1. aqueous Sc(OH)<sub>2</sub>(H<sub>2</sub>O)-NHSc(OH)<sub>2</sub>(H<sub>2</sub>O) + H<sub>3</sub>PO<sub>4</sub> reaction (Sc–N cleavage, ScN cluster model), 3 extra explicit H2O, [etchant] = 1 M, incoming ligand coordinates to the metal first: ωB97M-V/SMD//B3LYP-D4 (remark: this method missed its lab check; includes the metal's uptake of water; the metal may hold too few waters; forms with a further bridge, which can be much lower, were left out) Gibbs energy of the reactant complex relative to the separated reactants (25 °C) -98.4 kJ/mol, Gibbs energy of the first transition state relative to the separated reactants (Sc-O forms, 25 °C) -91.7 kJ/mol, Gibbs energy of the first intermediate relative to the separated reactants (with the bond whole and a new group other than water on the metal, 25 °C) -138.1 kJ/mol, Gibbs energy of the second transition state relative to the separated reactants (Sc-O forms, 25 °C) -98.9 kJ/mol, Gibbs energy of the second intermediate relative to the separated reactants (with the bond whole and a new group other than water on the metal, 25 °C) -138.2 kJ/mol, Gibbs energy of the product complex relative to the separated reactants (25 °C) -191.3 kJ/mol
2. the reaction Mo(NH3)Cl3* → MoCl3* + NH3* on Mo/N-terminated β-Mo2N(001): optB88-vdW//rev-vdW-DF2 (remark: the same calculation in rev-vdW-DF2 missed its lab check; the barrier may be far too high, as the path may not begin at the reactant's lowest pose) activation barrier from the adsorbed reactant 0.83 eV
3. cerium-doped HfO<sub>2</sub> in the polar Pca2_1 phase, Ce on 6.25% of cation sites, film constrained in plane to the (111) net of the polar phase, biaxially strained by +1%, own lowest-energy orientation, alloy modeled by one Hf<sub>30</sub>Ce<sub>2</sub>O<sub>64</sub> SQS: LDA (remark: not checked against measurements) energy relative to the polar Pca21 film 0.0 meV per formula unit
4. clean Ru(0001) surface, surface Ru atom (bonded to 9 Ru, and to 2 C of the adsorbate; 0.1 Å above the adsorbate-free surface's top heavy atom) beside the adsorbed product of the step Cu(acac)2 → Cu(acac)* + acac*, surface concentration Γ = 0.99 nm⁻²: r2SCAN on r2SCAN+rVV10 geometries (remark: the product may have lower forms) Bader charge of Ru (ground state) 0.05 e, Bader charge of Ru (with the core hole, counting its charge) -0.23 e
5. gaseous ZnCl(NEtMe), name: chloro(ethylmethylamido)zinc: binary-encounter-Bethe (BEB) theory on Hartree-Fock orbitals with an ωB97M-V threshold (remark: not checked against measurements) peak total electron-impact ionization cross section 15.9 Å², electron energy at the peak of the ionization cross section 78 eV
6. amorphous In-Ga-Zn oxide (In:Ga:Zn = 2:1:2), O atom (bonded to 1 In and 2 Zn; 3.01 Å from the defect) at an O vacancy holding one H (charge +1; as H on metal; the missing O was bonded to 2 In and 2 Zn; nearest metals In at 2.1 Å, In at 2.3 Å, Zn at 2.5 Å, Zn at 3.1 Å and In at 3.7 Å): r2SCAN (remark: such values missed their lab check; a learned potential made the glass) quadrupole coupling C_Q of ¹⁷O 4.68 MHz, field-gradient asymmetry η 0.76
7. wurtzite GaN, sodium replacing gallium (Na<sub>Ga</sub>), total magnetization (μB): 1 for q = -1, 0 for q = -2: r2SCAN + one-dimensional multiphonon theory with HSE06 coupling (remark: other routes probably dominate; such values missed their lab check badly, and real capture can be far faster) direct multiphonon capture cross-section at 300 K (electron capture at charge -1) 1.5e-24 cm²
8. amorphous In-Ga-Zn-O (In:Ga:Zn = 4:2:3), O atom (bonded to 1 In and 2 Zn; 2.22 Å from the defect) at an O vacancy (charge +2; the missing O was bonded to 2 In and 2 Ga; nearest metals Ga at 2.3 Å, In at 2.3 Å, Ga at 2.6 Å, In at 2.6 Å and In at 3.4 Å): LAK on r2SCAN geometries (remark: such values missed their lab check; a learned potential made the glass; the sign means little, as η is near 1) quadrupole coupling C_Q of ¹⁷O -3.92 MHz
9. the gas-phase dissociative electron attachment e⁻ + YH3 → YH2 + H⁻: ωB97M-V//ωB97X-D3(BJ) (remark: not checked against measurements) thermochemical threshold energy at 0 K 2.35 eV
10. bare Mo(110), reaction MoCl5 → MoCl4* + Cl* at a full inhibitor layer of (dimethylamino)trimethylsilane (bound by SiMe3(NMe2) → SiC5H14N* + ½ H2; 2.0 per nm²), less one molecule per cell,, 1.54 nm² cell, gas at 10 Pa: transition-state theory on rev-vdW-DF2//r2SCAN+rVV10 (remark: not checked against measurements; an upper limit; with estimated vibrations) log10 of the net rate per site in s⁻¹, ignoring competing reactions (250 °C) 4.1, log10 of the net rate per site in s⁻¹, ignoring competing reactions (400 °C) 4.1, log10 of the net rate per site in s⁻¹, ignoring competing reactions (550 °C) 4.0
11. polar Pca2₁ phase of HfO<sub>2</sub> with 3.12 cat.% Sr and compensating vacancies on 1.56% of O sites, film constrained in plane to the (001) net of the polar phase, biaxially strained by +1%, own lowest-energy orientation, alloy modeled by one Hf<sub>31</sub>SrO<sub>63</sub> SQS: PBEsol (remark: not checked against measurements) energy relative to the polar Pca21 film -5.4 meV per formula unit
12. SrF2(111), ligand transfer F* + Al(CH3)3 → CH3* + AlF(CH3)2, which hands CH3 to a top Sr atom (originally bonded to 7 F), 1.29 nm² cell: RPBE//r2SCAN+rVV10 (remark: not checked against measurements; the ligand ends on another atom) reaction energy (from the separated reactants to the separated products) 1.16 eV
13. hydroxylated monoclinic HfO<sub>2</sub>(-111) surface (2.3 terminal OH/nm², 2.3 bridging OH/nm²), O atom (in ClHHfO; bonded to H and Hf, and to Hf of the surface) of the adsorbed product of the step (O)2HfCl2* + H2O → (O)2HfCl(OH)* + HCl (earlier: HfCl4 binds at O-H and loses Cl as HCl, then the grafted group loses Cl as HCl to another O-H), surface concentration Γ = 0.76 nm⁻²: r2SCAN ΔSCF on r2SCAN+rVV10 geometries (remark: its lab check passed, but had no case like this; the product may have lower forms) core-level O 1s binding energy (from the vacuum level of the adsorbate-free surface, calibrated to one measured line) 537.41 eV, core-level O 1s binding-energy shift (relative to the substrate's own line) 2.21 eV, initial-state part of the O 1s shift (relative to the substrate's own line) 1.18 eV, final-state (screening) part of the O 1s shift (relative to the substrate's own line) 1.03 eV
14. (2×1)-reconstructed Si(100) carrying one F on every dimer atom, etch step (*Si)2(*SiF)Si• + IF5(g) → (*Si)2(*SiF)SiF + IF4(g) (the dangling bond taking F from IF5), surface unit cell of 1.18 nm²: transition-state theory on HSE06-D3(BJ)//r2SCAN+rVV10 with a ωB97M-V cluster correction (remark: r2SCAN+rVV10 missed its lab check on barriers; semilocal DFT tends to lower or remove radicals' barriers) log10 of the rate of crossing the barrier in s⁻¹ (from the gas at 1 Torr, per free site, 25 °C) 0.8, log10 of the rate of crossing the barrier in s⁻¹ (from the gas at 1 Torr, per free site, 250 °C) 1.2, log10 of the rate of crossing the barrier in s⁻¹ (from the gas at 1 Torr, per free site, 600 °C) 1.6, log10 of the rate constant of crossing the barrier in s⁻¹ (from the adsorbed state, 25 °C) 4.6, log10 of the rate constant of crossing the barrier in s⁻¹ (from the adsorbed state, 250 °C) 8.3, log10 of the rate constant of crossing the barrier in s⁻¹ (from the adsorbed state, 600 °C) 10.2
15. otherwise H-covered (11-20) surface of 4H-SiC, reaction PH2* → PH* + H* (decomposition of an adsorbed fragment; the group's H moves to a surface C atom that is bonded to its site) at two bonded surface atoms (Si-PH2 and bare C), surface cell area 1.07 nm²: r2SCAN+rVV10 zero-point correction to the activation barrier -0.10 eV, zero-point correction to the reaction energy 0.05 eV
16. aqueous conversion of [Sn(H3SiO4)(H2O)4]⁺ (roughly square pyramidal, singlet, ligand bound by 1 O, protonated at O ×3) to [Sn(H3SiO4)(H2O)3]⁺ (seesaw, singlet, ligand bound by 1 O, protonated at O ×3), balanced by liquid water; ligand, in any protonation state: silicate: r2SCAN-D4/SMD//B3LYP-D4 with no outer waters (remark: not checked against measurements) standard Gibbs energy change at 25 °C -9.3 kJ/mol
17. conversion of the ring species cyclo[C(CH<sub>2</sub>CH<sub>3</sub>)(SiH<sub>3</sub>)CHCHCHCH]* to cyclo[C(CH<sub>2</sub>CH<sub>3</sub>)(SiH<sub>2</sub>)CHCHCHCH]* with release of H* onto Ni/Si-terminated NiSi(111): optB88-vdW//rev-vdW-DF2 (remark: the same calculation in rev-vdW-DF2 missed its lab check; no saddle, as the path falls straight to the products) energy of the proposed path's top above the adsorbed reactant 0.29 eV, energy of the proposed path's top relative to the gas-phase reactant -1.42 eV
18. amorphous In-Zn mixed oxide with a molar In-to-Zn ratio of 2:1, Zn atom (neighbours O at 1.91, 1.92 and 2.02 Å; H at 1.74 Å; nearest metal In at 3.12 Å; 1.74 Å from the defect) at an O vacancy holding one H (charge -1; as H on metal; the missing O was bonded to 3 In and 1 Zn; nearest metals Zn at 1.8 Å, In at 1.8 Å, In at 2.2 Å, Zn at 2.9 Å and In at 3.2 Å): r2SCAN (remark: not checked against measurements; a learned potential made the glass; it may ionize in a larger cell; metals trap two of the electrons, and in HSE06 such forms are almost never as stable as charge +1; without the cell's charged background, about 0.2 eV higher per unit of positive charge; with the core hole its sign may differ) initial-state Zn 1s binding-energy shift (relative to its element's mean in the defect-free film) 0.54 eV, initial-state Zn 1s binding-energy shift (relative to the same atom without the defect) 0.46 eV
19. an isolated pair of neutral Mg and Re atoms, lowest electronic state found, classical scattering by the repulsive part of the potential, by centre-of-mass energy: scalar-relativistic LDA (remark: not checked against measurements) momentum-transfer cross section (at 100 eV) 3.77 Å², momentum-transfer cross section (at 300 eV) 2.26 Å², momentum-transfer cross section (at 1000 eV) 1.16 Å², momentum-transfer cross section (at 3000 eV) 0.584 Å²
20. amorphous Al<sub>2</sub>O<sub>3</sub> with 7.2 OH groups/nm², C atom (in C2F3O2; bonded to 2 O and C) of reacted CF3COOH (split into C2F3O2 (on Al) and H (on O)), surface concentration Γ = 0.90 nm⁻²: r2SCAN on r2SCAN+rVV10 geometries (remark: one small patch, and a learned potential made the glass; the surface is metastable, as it has a lower form; other products may be lower; less sure, as electrons probably drifted into a level that the hole pulls down) Bader charge of C (with the core hole, counting its charge) 0.61 e, adsorbate's gain of Bader electrons with the core hole (which overstates the charge transfer) 0.24
21. clean W(110) surface, Mo atom (bonded to 6 F) of intact adsorbed MoF6, surface concentration Γ = 0.88 nm⁻²: r2SCAN ΔSCF on r2SCAN+rVV10 geometries (remark: its lab check passed, but had no case like this; partly dissociated, with a bond stretched by over 18%; its calibration, in a metal, may not carry over; at best metastable, as a reacted form is lower; about the mean of a spin-split line; less sure for a transition metal in a compound) core-level Mo 3d5/2 binding energy (from the Fermi level, calibrated to one measured line) 229.63 eV
22. gas-phase reaction SiH2I2 → SiI2 + H2: r2SCAN-D4//PBE0-D3(BJ) (remark: not checked against measurements) reaction enthalpy at 298 K 140.8 kJ/mol
23. Al-terminated CsCl-type NiAl(100) with 7.6 C atoms per nm², deposited at random and annealed, ensemble average over 2 supercells, each 131 Å² in surface area: r2SCAN (remark: not checked against measurements) fraction of reflected electrons that keep their in-plane wavevector 0.24, fraction of electrons reflected into another band 0.17
24. C40 MoSi<sub>2</sub>, bismuth replacing silicon (Bi<sub>Si</sub>), growth conditions chosen to minimise the dopant's formation energy, chemical potentials of 0 eV (Bi) and -0.49 eV (Si) referenced to the elements: r2SCAN with HSE06 band edges (remark: an unsure finite-size correction; not checked against measurements) formation energy with Fermi level at valence band top (charge +1) 4.06 eV, formation energy with Fermi level in mid gap 4.33 eV